Simulation summary

* orthorhombic diantimony triselenide in No. 62, Sc substitutional on Sb (Sc_Sb), Wyckoff 4c, CN = 5 (Se), d_avg = 2.84 Å: HSE06 hybrid DFT shortest Sc–Se bond length, q = +2 2.66 Å, displacement of Sc from the lattice site in charge state +2 0.77 Å, shortest Sc–Se bond length, q = 0 2.53 Å, displacement of Sc from the lattice site in charge state 0 0.28 Å